Simulation summary

We ran DFT (r2SCAN) on 30° Shockley partials in germanium (Fd-3m) (Burgers vector 1/6⟨112⟩, line along ⟨110⟩, glide plane (111), core structure: glide set, with its core atoms paired along the line, dipole array with cores 19 Å apart) (remark: not checked against measurements) and found that its shortest Ge-Ge bond length at the dislocation core is 2.41 Å and its max. Ge-Ge bond length (dislocation core) is 2.57 Å.